formula & space group & case & theory & remark & result \\
\hline
alpha-Al₂O₃ & - & Br dopant on an O site (Br_O), charge +1, no free-carrier scattering, averaged over directions & r2SCAN + T-matrix and Boltzmann transport & this method missed its lab check on dopants that give free carriers; the defect's scattering is probably a little low & κph (T = 300 K, n_def = 1 × 10¹⁷ cm⁻³) 39.5 W/(m·K); kL (300 K, defect conc. 1e18 cm⁻³) 39.3 W/(m·K); κph (T = 300 K, n_def = 1 × 10¹⁹ cm⁻³) 37.7 W/(m·K); phonon thermal conductivity at 300 K and a defect density of 1 × 10²⁰ cm⁻³ 28.7 W/(m·K); kL (300 K, defect conc. 1e21 cm⁻³) 14.3 W/(m·K) \\
MgO & Fm-3m & Co on Mg's site, neutral, 3 unpaired electrons & HSE06 (partly with r2SCAN force constants) + T-matrix and Boltzmann transport & the same calculation in r2SCAN missed its lab check; leaves out scattering by the defect's spin or reorientation & κph (T = 300 K, n_def = 1 × 10¹⁷ cm⁻³) 54.8 W/(m·K); kL (300 K, defect conc. 1e18 cm⁻³) 54.7 W/(m·K); κph (T = 300 K, n_def = 1 × 10¹⁹ cm⁻³) 53.5 W/(m·K); phonon thermal conductivity at 300 K and a defect density of 1 × 10²⁰ cm⁻³ 46.1 W/(m·K); kL (300 K, defect conc. 1e21 cm⁻³) 27.9 W/(m·K) \\
4H-SiC & P63mc & Ni on C's site, 4H polytype, quasi-cubic (k) C site, charge +2, Ni relaxed off the site, like an interstitial beside a vacancy, no free-carrier scattering, averaged over directions & PBEsol (partly with r2SCAN force constants) + T-matrix and Boltzmann transport & the same calculation in r2SCAN missed its lab check on dopants that give free carriers; the defect's scattering is probably a little low; from a small supercell, whose images affect the defect strongly & κph (T = 300 K, n_def = 1 × 10¹⁷ cm⁻³) 422 W/(m·K); kL (300 K, defect conc. 1e18 cm⁻³) 395 W/(m·K); κph (T = 300 K, n_def = 1 × 10¹⁹ cm⁻³) 282 W/(m·K); phonon thermal conductivity at 300 K and a defect density of 1 × 10²⁰ cm⁻³ 126 W/(m·K) \\
wurtzite AlN & P63mc & interstitial Ni, neutral, 1e20 defects/cm³, averaged over directions & PBEsol (partly with r2SCAN force constants) + T-matrix and Boltzmann transport & the same calculation in r2SCAN missed its lab check & kL (T = 300 K, boundary scattering length 20 nm) 27.4 W/(m·K); kL (T = 300 K, boundary scattering length 100 nm) 55.4 W/(m·K); kL (T = 300 K, boundary scattering length 1000 nm) 89.8 W/(m·K) \\
beta-Si₃N₄ & P6₃/m & Ca dopant on a Si site (Ca_Si), charge -2, no free-carrier scattering, averaged over directions & r2SCAN + T-matrix and Boltzmann transport & this method missed its lab check on dopants that give free carriers; the defect's scattering is probably a little low; this method makes the pure crystal's conductivity far too high & κph (T = 300 K, n_def = 1 × 10¹⁷ cm⁻³) 204 W/(m·K); kL (300 K, defect conc. 1e18 cm⁻³) 193 W/(m·K); κph (T = 300 K, n_def = 1 × 10¹⁹ cm⁻³) 137 W/(m·K); phonon thermal conductivity at 300 K and a defect density of 1 × 10²⁰ cm⁻³ 55.1 W/(m·K) \\
ZnInGaO4 & R3m & vacancy on O's site, ordered model, (1 Ga + 3 Zn)-coordinated O site, charge +2, no free-carrier scattering, 1e20 defects/cm³ & PBEsol (partly with r2SCAN force constants) + T-matrix and Boltzmann transport & the same calculation in r2SCAN missed its lab check on dopants that give free carriers; the defect's scattering is probably a little low; the real, disordered material conducts heat much less well; a lower structure may have been missed; this charge state may not be the stable one & 300 K lattice thermal conductivity k⊥c 18.7 W/(m·K); κL ∥ c at 300 K 14.3 W/(m·K) \\
zinc-blende BP & F-43m & - & HSE06 (partly with r2SCAN force constants) + Boltzmann transport (3- and 4-phonon and isotope scattering) & only informally compared with measurements & kL (T = 300 K, boundary scattering length 20 nm) 35.2 W/(m·K); kL (T = 300 K, boundary scattering length 100 nm) 112 W/(m·K); kL (T = 300 K, boundary scattering length 1000 nm) 305 W/(m·K) \\
BN & F-43m & F on N's site, charge +2, no free-carrier scattering, 1e20 defects/cm³ & r2SCAN + T-matrix and Boltzmann transport & this method missed its lab check on dopants that give free carriers; the defect's scattering is probably a little low & lattice thermal conductivity κL at 300 K including only the force-constant perturbation of the defect 448 W/(m·K) \\
alpha-Ga2O3 & R-3c & As on Ga's site, charge +2, no free-carrier scattering, 1e20 defects/cm³ & HSE06 (partly with r2SCAN force constants) + T-matrix and Boltzmann transport & the same calculation in r2SCAN missed its lab check on dopants that give free carriers; the defect's scattering is probably a little low & 300 K lattice thermal conductivity k⊥c 13.4 W/(m·K); κL ∥ c at 300 K 14.7 W/(m·K) \\
wurtzite GaN & - & O dopant on a N site (O_N), charge +1, no free-carrier scattering, 1e20 defects/cm³, averaged over directions & HSE06 (partly with r2SCAN force constants) + T-matrix and Boltzmann transport & the same calculation in r2SCAN missed its lab check on dopants that give free carriers; the defect's scattering is probably a little low & lattice thermal conductivity κL at 300 K including only the force-constant perturbation of the defect 194 W/(m·K) \\
zinc blende AlAs & - & vacancy on the As sublattice, charge +1, no free-carrier scattering, 1e20 defects/cm³ & HSE06 (partly with r2SCAN force constants) + T-matrix and Boltzmann transport & the same calculation in r2SCAN missed its lab check on dopants that give free carriers; the defect's scattering is probably a little low; a lower structure may have been missed; this charge state may not be the stable one; rough, as an atom is too loosely held to be harmonic & kL (T = 300 K, boundary scattering length 20 nm) 6.46 W/(m·K); kL (T = 300 K, boundary scattering length 100 nm) 11.5 W/(m·K); kL (T = 300 K, boundary scattering length 1000 nm) 15.4 W/(m·K) \\
cubic BAs & F-43m & Mo on B's site, charge -1, no free-carrier scattering & HSE06 (partly with r2SCAN force constants) + T-matrix and Boltzmann transport & the same calculation in r2SCAN missed its lab check on dopants that give free carriers; from a small supercell, whose images affect the defect strongly & κph (T = 300 K, n_def = 1 × 10¹⁷ cm⁻³) 1580 W/(m·K); kL (300 K, defect conc. 1e18 cm⁻³) 1250 W/(m·K); κph (T = 300 K, n_def = 1 × 10¹⁹ cm⁻³) 512 W/(m·K); phonon thermal conductivity at 300 K and a defect density of 1 × 10²⁰ cm⁻³ 133 W/(m·K); kL (300 K, defect conc. 1e21 cm⁻³) 42.3 W/(m·K) \\